Computed values

According to WC, Ag$_{3}$Al (Pmm2, No. 25) has a theoretical bandgap energy of 0.00 eV.

According to rVV10, Po$_{3}$SeS$_{5}$ (P1, No. 1) has a formation enthalpy of -0.09 eV per atom.

At the DFT-HSE06 level, TaW4 (R-3m) shows a lowest zone-centre optic mode frequency (negative when imaginary) of 171.2 cm⁻¹.

At the DFT-PBEsol level, chalcopyrite ZnGeP$_{2}$ (-1.5% biaxial strain in the (001) plane) shows a lowest zone-centre optic mode frequency (negative when imaginary) of 91.91 cm⁻¹, an ε$_{∞}$ (isotropic average) of 12.25 and a directionally averaged long-wavelength refractive index of 3.500. Experiment gives unstrained ZnGeP2 (chalcopyrite, I-42d) an electronic permittivity of 10.07 and a refractive index of 3.1 (mid-infrared).

At the rVV10 level, Pd$_{2}$PtTeS$_{5}$ (Cm, No. 8) shows a formation enthalpy of -0.35 eV per atom.

At the WC level, AlBP$_{2}$ (R3m, No. 160) (-1% uniaxial strain along [0001]) shows a theoretical minimum direct band gap of 1.464 eV.

According to rev-vdW-DF2, La$_{2}$Au (Immm, No. 71) has a density of states within about 0.4 eV of the Fermi energy of 1.550 states/eV per atom.

According to DFT-HSE06, KMg$_{2}$Cd$_{2}$Sb$_{3}$ (R-3m, No. 166) has a formation enthalpy of -0.44 eV per atom.

At the PET-OMat-S (machine-learned potential) level, Zn$_{2}$AgGa (P4/mmm, No. 123) shows a V/N of 16.5 Å^3/atom.

At the rMS-RPBEl level, TiIrAg2 (P4/mmm) shows a density of states within about 0.2 eV of the Fermi energy of 0.715 states/eV per atom, a mean Fermi velocity ⟨v$_{F}$⟩ of 2.906 10⁵ m/s, a near-E$_{F}$ spin polarization of 42.70 % and a largest single-site spin moment (m$_{max}$) of 0.621 μB.

According to DFT-r2SCAN, anatase TiO2 (I41/amd) has a bulk modulus K of 197 GPa. Experimentally, it has a bulk modulus of 183 GPa (anatase).

At the GW (G0W0 from r²SCAN) level, Cs$_{3}$TlF$_{4}$ (R3m, No. 160) (-1% biaxial strain in the (0001) plane) shows a theoretical minimum direct band gap of 7.267 eV.

According to revPBE0, RbLiS (P-6m2, No. 187) (on the lattice of RbLiSe) has a theoretical bandgap energy of 4.04 eV.

According to PET-MAD-S 1.6 (machine-learned potential), Ta3NbPd8 (C2/m) has a V/N of 15.5 Å^3/atom.

According to DFT-HSE06, MoGeSi (Cmmm, No. 65) has a V/N of 14.0 Å^3/atom.

At the HSEsol level, FeCo$_{3}$Al$_{2}$ (P4/mmm, No. 123) shows a theoretical bandgap energy of 0.00 eV.

At the DFT-PBEsol level, Rb$_{2}$LiScF$_{6}$ (Fm-3m, No. 225) shows a lowest zone-centre optic mode frequency (negative when imaginary) of 96.76 cm⁻¹, an ε$_{∞}$ (isotropic average) of 2.345, a directionally averaged long-wavelength refractive index of 1.531 and a birefringence (n$_{e}$ − n$_{o}$) of 0.000.

At the BEEF-vdW level, Mo$_{2}$Co (I4/mcm, No. 140) (remark: without LO-TO splitting) shows a highest-frequency Γ mode without LO–TO splitting of 322 cm⁻¹.

At the rVV10 level, ZrNbS$_{3}$Te (P3m1, No. 156) shows a V/N of 23.6 Å^3/atom.

According to DFT-r2SCAN, Li$_{2}$SrBr$_{4}$ (C2/m, No. 12) has a static relative permittivity of 5.6.

At the DFT-r2SCAN level, BaZn$_{3}$O$_{4}$ (Cmmm, No. 65) (remark: doubtful) shows a hole eff. mass (directional harmonic avg.) of 0.833 mₑ.

According to DFT (LDA), HgTl$_{2}$PbCl$_{4}$ (C2/m, No. 12) has a formation enthalpy of -1.00 eV per atom.

At the DFT-r2SCAN level, LaNi$_{3}$ZnAl (P2/m, No. 10) shows a mean bond length between the La site and its 18 nearest neighbours of 3.178 Å.

According to MACE-MPA-0 (machine-learned potential), HfV$_{5}$C$_{3}$N$_{3}$ (P3m1, No. 156) has a formation enthalpy of -0.67 eV per atom.